{"formula": "WC-type zirconium monotelluride(20-21)", "xc": "r²SCAN+rVV10", "surface energy [J/m²]": 1.43}
{"formula": "BaPbP(111)", "sg": "P4/nmm", "xc": "r²SCAN", "surface energy [J/m²]": 0.43}
{"formula": "YRuB2(101)", "sg": "Pnma", "xc": "GGA-PBE", "surface energy [J/m²]": 1.69}
{"formula": "CsLa8Sb4", "sg": "P4/mmm", "case": "(001) surface", "xc": "GGA-PBE", "surface energy [J/m²]": 0.08}
{"formula": "KZrTe2(10-11)", "sg": "R-3m", "xc": "r²SCAN+rVV10", "surface energy [J/m²]": 0.53}
{"formula": "TlPb2Br4Cl3(100)", "sg": "C2/m", "xc": "r²SCAN+rVV10", "surface energy [J/m²]": 0.19}
{"formula": "Pb2SiO5(100)", "sg": "C2/c", "xc": "r²SCAN+rVV10", "surface energy [J/m²]": 0.63}
{"formula": "SrPd2Ge2(103)", "sg": "I4/mmm", "xc": "r²SCAN+rVV10", "surface energy [J/m²]": 1.00}